DFT results

[PBEsol on rescaled r2SCAN geometries] Cu [Fm-3m], substitutional-interstitial Al-B pair (Al on the Cu site), 108-site supercell, 3.17 Å apart, sharing 3 host neighbours, B beside 6 Cu (remark: not checked against measurements; the lone B has another site of nearly the same energy; may not be converged with the k-mesh): binding energy (positive for attraction) = -0.004 eV
[HSE06+rVV10 on r2SCAN+rVV10 geometries] one Ni atom on a free-standing pristine MoTe2 monolayer with the trigonal prismatic 1H structure (remark: the same calculation in r2SCAN+rVV10 missed its lab check): binding strength at the deepest site, measured from the isolated atom (positive if bound) = 3.10 eV, penetration transition-state energy vs. free atom = -2.83 eV
[HSE06+rVV10 on r2SCAN+rVV10 geometries] one Cr atom on free-standing monolayer 1T-ZrS2 with one S vacancy in the upper face (remark: the same calculation in r2SCAN+rVV10 missed its lab check): binding strength at the deepest site, measured from the isolated atom (positive if bound) = 2.55 eV, penetration transition-state energy vs. free atom = 0.30 eV, energy at the most stable site relative to an adatom on the pristine sheet = -0.05 eV, transition-state energy for passing through the sheet, relative to an adatom on the pristine sheet = 2.79 eV
[r2SCAN+rVV10] one Fe atom on a free-standing pristine MoTe2 monolayer with the trigonal prismatic 1H structure (remark: this method missed its lab check): binding strength at the deepest site, measured from the isolated atom (positive if bound) = 3.47 eV, penetration transition-state energy vs. free atom = -0.78 eV, energy of the Fe atom at its global minimum site, bulk Fe as reference = 1.41 eV, energy at the through-sheet saddle point with respect to bulk iron = 4.11 eV
[HSE06+rVV10 on r2SCAN+rVV10 geometries] one Sb atom on a free-standing 1H-MoSe2 sheet missing one complete MoSe_6 trigonal prism (remark: the same calculation in r2SCAN+rVV10 missed its lab check; the empty opening is metastable): binding strength at the deepest site, measured from the isolated atom (positive if bound) = 6.25 eV, energy at the most stable site relative to an adatom on the pristine sheet = -5.90 eV
[r2SCAN+rVV10 on rev-vdW-DF2 geometries] one Re atom on a free-standing pristine NbS2 monolayer with the trigonal prismatic 1H structure (remark: this method missed its lab check; a second code binds it more weakly; noisy, as this method makes the sheet falsely magnetic): binding strength at the deepest site, measured from the isolated atom (positive if bound) = 5.98 eV, penetration transition-state energy vs. free atom = -3.19 eV
[r2SCAN+rVV10] one Fe atom on a free-standing pristine WSe2 monolayer with the trigonal prismatic 1H structure (remark: this method missed its lab check): binding strength at the deepest site, measured from the isolated atom (positive if bound) = 1.29 eV, energy of the Fe atom at its global minimum site, bulk Fe as reference = 3.60 eV
[rev-vdW-DF2 on r2SCAN+rVV10 geometries] one Ag atom on unsupported monolayer h-BN with one missing N atom (remark: the same calculation in r2SCAN+rVV10 missed its lab check): binding strength at the deepest site, measured from the isolated atom (positive if bound) = 2.14 eV, penetration transition-state energy vs. free atom = 1.37 eV, energy at the most stable site relative to an adatom on the pristine sheet = -1.97 eV, transition-state energy for passing through the sheet, relative to an adatom on the pristine sheet = 1.55 eV
[r2SCAN+rVV10] single potassium atom on free-standing graphene with a triple vacancy (remark: this method missed its lab check): binding strength at the deepest site, measured from the isolated atom (positive if bound) = 2.81 eV, penetration transition-state energy vs. free atom = 1.61 eV, energy of the K atom at its global minimum site, bulk K as reference = -1.89 eV, energy at the through-sheet saddle point with respect to bulk potassium = 2.53 eV, energy at the most stable site relative to an adatom on the pristine sheet = -1.35 eV, transition-state energy for passing through the sheet, relative to an adatom on the pristine sheet = 3.07 eV
[rev-vdW-DF2 on r2SCAN+rVV10 geometries] one Y atom on defect-free freestanding single-layer InSe (remark: the same calculation in r2SCAN+rVV10 missed its lab check; may not be converged; a lower state that displaces an atom of the sheet isn't counted): binding strength at the deepest site, measured from the isolated atom (positive if bound) = 4.45 eV
[r2SCAN+rVV10] single V atom on free-standing monolayer 1H-WSe2 with a single W vacancy (remark: this method missed its lab check): binding strength at the deepest site, measured from the isolated atom (positive if bound) = 10.72 eV, penetration transition-state energy vs. free atom = -4.75 eV, energy of the V atom at its global minimum site, bulk V as reference = -5.80 eV, energy at the through-sheet saddle point with respect to bulk vanadium = 0.16 eV, energy at the most stable site relative to an adatom on the pristine sheet = -9.17 eV, transition-state energy for passing through the sheet, relative to an adatom on the pristine sheet = -3.21 eV
[r2SCAN+rVV10] single Pd atom on free-standing monolayer 1H-MoS2 with a single Mo vacancy (remark: this method missed its lab check): binding strength at the deepest site, measured from the isolated atom (positive if bound) = 6.82 eV, penetration transition-state energy vs. free atom = -6.28 eV, energy of the Pd atom at its global minimum site, bulk Pd as reference = -2.38 eV, energy at the through-sheet saddle point with respect to bulk palladium = -1.84 eV, energy at the most stable site relative to an adatom on the pristine sheet = -4.17 eV, transition-state energy for passing through the sheet, relative to an adatom on the pristine sheet = -3.63 eV
[HSE06+rVV10 on r2SCAN+rVV10 geometries] single V atom on freestanding 1T-PtSe2 monolayer with two Se vacancies at nearest sites on opposite faces (remark: the same calculation in r2SCAN+rVV10 missed its lab check; a lower state that displaces an atom of the sheet isn't counted): binding strength at the deepest site, measured from the isolated atom (positive if bound) = 4.80 eV, energy at the most stable site relative to an adatom on the pristine sheet = -2.10 eV
[RPBE on r2SCAN+rVV10 geometries] one K atom on a free-standing 1H-WSe2 sheet missing one complete WSe_6 trigonal prism (remark: the same calculation in r2SCAN+rVV10 missed its lab check; the empty opening is metastable): binding strength at the deepest site, measured from the isolated atom (positive if bound) = 2.86 eV, penetration transition-state energy vs. free atom = -1.93 eV, energy at the most stable site relative to an adatom on the pristine sheet = -2.40 eV, transition-state energy for passing through the sheet, relative to an adatom on the pristine sheet = -1.47 eV
[rev-vdW-DF2 on r2SCAN+rVV10 geometries] Ni adatom on monolayer 1H-MoS2 (free-standing, one S vacancy in the upper face) under 6% biaxial tension (remark: the same calculation in r2SCAN+rVV10 missed its lab check): binding strength at the deepest site, measured from the isolated atom (positive if bound) = 4.94 eV, penetration transition-state energy vs. free atom = -3.70 eV, energy at the most stable site relative to an adatom on the pristine sheet = -1.25 eV, transition-state energy for passing through the sheet, relative to an adatom on the pristine sheet = -0.02 eV
[r2SCAN+rVV10] single Ni atom on freestanding 1T-PtS2 monolayer with two S vacancies at nearest sites on opposite faces (remark: this method missed its lab check; the empty opening is metastable): binding strength at the deepest site, measured from the isolated atom (positive if bound) = 4.56 eV, penetration transition-state energy vs. free atom = -3.52 eV, energy of the Ni atom at its global minimum site, bulk Ni as reference = 0.29 eV, energy at the through-sheet saddle point with respect to bulk nickel = 1.33 eV, energy at the most stable site relative to an adatom on the pristine sheet = -1.63 eV, transition-state energy for passing through the sheet, relative to an adatom on the pristine sheet = -0.60 eV